monoclinic HfO₂ (space group P2₁/c), In_Hf–C_O center / DFT-r2SCAN (remark: the host may rearrange around C_O–In_Hf(+2)) / E(3+/2+) - E_VBM: 1.83 eV / E(2+/0) - E_VBM: 2.31 eV